KNaLi2Se2 (P4mm), Br substituting for Se (site 1 of 2), 1 in 8 by DFT-PBE -> substitutional energy 0.9 eV
WMo2 (P-3m1), zirconium-on-tungsten substitution (ZrW), doped with 25% zirconium by DFT (LDA) -> DOS within ~0.4 eV of EF 0.552 states/eV per atom
Hf2SnS3O3, sheet by DFT-PBE -> average electron effective mass 1.14 mₑ
AlIn3Ga2P2Sb4 (C2) by DFT-PBEsol -> shear modulus (VRH average) 27.98 GPa, isotropic Young's modulus in the Voigt–Reuss–Hill (VRH) scheme 71.56 GPa, maximum zone-centre phonon frequency ω_max of the modelled cell 365.6 cm-1, In2GaPSb2–Al2GaPSb2 mixing energy (I-4m2 endmembers as reference) 0.339 meV/atom, νH 0.279, hardness (Vickers, empirical estimate) 4.224 GPa
hafnium trialuminide (C2/m), gallium-on-aluminum substitution (GaAl) (site 1 of 3), on 1 of 24 sublattice sites by PET-OMat-S (machine-learned potential) -> substitutional energy 0.0 eV
Li2TaNbO6 (R3), lead-on-lithium substitution (PbLi) (site 1 of 2), on 1 of 8 sublattice sites by DFT-PBE -> substitutional energy 4.0 eV
brownmillerite Sr2In2O5 (Ima2), P substituting for O (site 3 of 3), 5% P by HSE06@PBE (remark: doubtful) -> calculated maximum gap around the Fermi energy 1.260 eV
WMoO6 (Pmn21), sheet, 1 layer by rev-vdW-DF2 -> cleavage energy 0.3 J m-2
LiAgF2(100) (Pmn2_1), t_film = 7.8 Å by DFT-PBEsol (remark: doubtful: it includes the strain energy of another functional's geometry) -> γ_surf 0.5 J m-2
Zn2STe (P3m1) by DFT-PBEsol -> shear modulus (VRH average) 26.91 GPa, isotropic Young's modulus in the Voigt–Reuss–Hill (VRH) scheme 70.19 GPa, stiffness matrix element C11 96.77 GPa, stiffness matrix element C12 42.70 GPa, stiffness matrix element C13 34.82 GPa, stiffness matrix element C33 120.5 GPa
sodium ferrite (C2/m), neutral vacancy on the iron sublattice (VFe), 32-atom supercell, referenced to the pure elements by SCAN (remark: doubtful: it includes the strain energy of another functional's geometry) -> E_form 5.0 eV
double perovskite strontium magnesium tungstate(100) (I4/m), t_film = 8.4 Å by DFT-PBE -> mean nearest-neighbour distance 2.000 Å, film thickness t from the outermost nuclear positions 7.943 Å, shortest interatomic distance 1.814 Å
SbTaSe4 (Cm), two-dimensional (2D) nanosheet, 2 ML by DFT (LDA) -> cleavage energy 0.4 J m-2
Li3AgCl3Br(100) (I4mm), t_film = 10.3 Å by MACE-MPA-0+D3(BJ) (machine-learned potential) -> γ_surf 0.3 J m-2
zirconium nitride (P6_3/mmc), neutral vacancy on the zirconium sublattice (VZr), biaxially strained by +1.5% in the (0001) plane, cell of 36 atoms by DFT-PBEsol -> DOS within ~0.4 eV of EF 0.273 states/eV per atom
monoclinic zirconium dioxide(010) (P2_1/c), t_film = 5.2 Å by DFT-PBE -> E_vac − E_CBM 1.7 eV [expt.: ZrO2 (phase not stated): electron affinity 2.4 eV]
KSbS2(001) (C2/c), t_film = 8.9 Å by PET-MAD-S 1.6 (machine-learned potential) -> γ_surf 0.2 J m-2
titanium monosulfide(11-20) (P-6m2), t_film = 8.2 Å by optB88-vdW -> workfunction 4.0 eV
rhombohedral trinickel disulfide(0001), t_film = 4.8 Å by RPBE -> DOS within ~0.2 eV of EF 1.285 states/eV per atom
orthorhombic BTO, neutral native oxygen interstitial (O_{i}), 30-atom supercell, referenced to the pure elements by MACE-MPA-0 (machine-learned potential) -> E_form 1.4 eV
In2PSb (R3m), silicon-on-indium substitution (SiIn) (next to 3 P and 1 Sb), on 1 of 14 sublattice sites by MACE-MPA-0 (machine-learned potential) -> substitutional energy 1.2 eV
GaAlNAs (P3m1), (11-20) surface, 5.3 Å film by DFT (r2SCAN) -> γ_surf 0.4 J m-2
SnPt2S2Se4 (C2), two-dimensional (2D) nanosheet, 1 layer thick by r²SCAN+D3(BJ) -> cleavage energy 0.3 J m-2
Sb2SeTe2 (P1), neutral tellurium-on-antimony antisite (TeSb) (site 1 of 4), 30-atom supercell, referenced to the pure elements by DFT (r2SCAN) (remark: doubtful: it includes the strain energy of another functional's geometry) -> E_form 1.2 eV